## gaseous GeMe2(NH2)2, name: diaminodimethylgermane
G0W0@ωB97X-D3(BJ)//ωB97X-D3(BJ) results
binding energy of occupied level 7 (counted from the highest, with levels of like energy grouped): 14.4 eV
binding energy of occupied level 8 (counted from the highest, with levels of like energy grouped): 14.7 eV
binding energy of occupied level 9 (counted from the highest, with levels of like energy grouped): 16.1 eV
binding energy of occupied level 10 (counted from the highest, with levels of like energy grouped): 17.0 eV

## Si2Ti (Fddd), suspended (010)-oriented film, 3.09 nm in thickness,, cell axes a, b, c in order of increasing length, atomic layers: 45, termination: Si on both faces, unrelaxed outermost Si–Ti interlayer spacing: 0.72 Å, temperature: 300 K, transport direction: [100]
PBEsol on rescaled r²SCAN geometries results
remark: not checked against measurements
ballistic conductance per width: 23.4 G₀/nm
ballistic conductance per cross-sectional area: 0.591 ×10¹⁵ S/m²
ratio to the bulk's ballistic conductance per area: 0.878
ratio to the bulk's conductivity (at the same constant relaxation time): 0.683

## hydroxyl-covered α-Al2O3(1-102) bearing 4.1 bridging and 4.1 terminal OH per nm², surface Al atom (bonded to 6 O; 1.7 Å below the adsorbate-free surface's top heavy atom) beside reacted HCl (split into Cl (on Al) and H (on O)), adsorbed at a surface density of 0.82 × 10¹⁴ per cm²
r²SCAN+rVV10 results
remark: other products may be lower
shortest bond length Al-O: 1.78 Å
longest bond length Al-O: 1.99 Å

## monoclinic ZrO2 (P21/c), As on O's site, on the O site with 3 Zr neighbours at a mean 2.09 Å, net spin 0 μB at charge +1 and 1 μB at charge 0, in a metastable form at charge +1
HSE06 + one-dimensional multiphonon theory results
remark: it has rearranged away from the named sites; one charge is never the lowest (negative U); the carrier changes its orbital on the way; from an extrapolated curve; near or past the s-wave limit, so it only shows fast capture; such values missed their lab check badly, and real capture can be far faster
direct multiphonon capture cross-section at 300 K (electron capture at charge +1): 1.7e-13 cm²
direct multiphonon capture cross-section at 150 K (electron capture at charge +1): 3.8e-13 cm²
direct multiphonon capture cross-section at 450 K (electron capture at charge +1): 9.7e-14 cm²
direct multiphonon capture coefficient at 300 K (electron capture at charge +1): 1.1e-06 cm³/s
activation energy of the capture cross-section near 300 K (electron capture at charge +1): -0.03 eV